Calculated properties

[RPBE on r2SCAN geometries] amorphous Hf41Si11N48 with one Hf atom replaced by Li, mean value over the sites sampled (remark: not checked against measurements; a learned potential made the glass; sites were chosen for an easy hop of the host's atom): impurity–vacancy binding energy with a neighboring V_Hf (positive values mean attraction) = -0.63 eV, hopping barrier to a neighbouring vacant Hf site = 0.20 eV, vacancy-hop activation energy relative to Hf self-diffusion (migration barrier difference minus binding energy) = -0.99 eV
[RPBE on r2SCAN geometries] amorphous Hf41Si11N48 with one Hf atom replaced by Re, mean value over the sites sampled (remark: not checked against measurements; a learned potential made the glass; some hops don't start from their lowest state; sites were chosen for an easy hop of the host's atom): impurity–vacancy binding energy with a neighboring V_Hf (positive values mean attraction) = -0.51 eV